DFT results

clean W(110), surface W atom (bonded to 10 W, and to C of the adsorbate; level with the adsorbate-free surface's top heavy atom) beside the adsorbed product of the step SiMe3* → SiMe2* + Me* (earlier: SiMe3(NMe2) dissociates at its bond to NMe2), coverage 0.88 per nm²; RPBE ΔSCF on r²SCAN+rVV10 geometries (remark: its lab check passed, but had no case like this; the product may have lower forms); core-level W 4f7/2 binding energy (from the Fermi level, calibrated to one measured line) 31.19 eV; core-level W 4f7/2 binding-energy shift (relative to the substrate's own line) -0.20 eV